Simulation summary

compound & symmetry & case & method & remark & result \\
\hline
trigonal yttrium oxyfluoride & - & substitutional lithium on the yttrium site & r²SCAN & this charge state isn't settled & net atomic charge of Li from Bader analysis, defect charge state +3 0.92 e; net atomic charge of Li from Bader analysis, defect charge state +2 0.91 e; net atomic charge of Li from Bader analysis, defect charge state +1 0.92 e \\
Al3InAs4 & P-43m & lithium in an interstitial position, ordered phase of the alloy & r²SCAN & - & net atomic charge of Li from Bader analysis, defect charge state +1 0.87 e \\